Calculated properties

PET-MAD-S 1.6 (machine-learned potential) predicts that Li2BrClF8 [P-4] (remark: doubtful: it relaxed to a cell whose proportions differ from the given one's by over 8%) has a mean atomic volume of 14 Å^3/atom.
HSE06 gives KBiSn2O6 [P4mm] a calculated smallest direct gap of 3.530 eV.